Simulation summary

compound; symmetry; functional; result
Sc4CSe3; R-3m; r²SCAN; "density 4.87 g/cm³; cohesive energy 5.48 eV/atom; states at Fermi level 0.395 per eV per atom"
PdAl35N36; P3m1; r²SCAN; net magnetic moment 0.00 μB/atom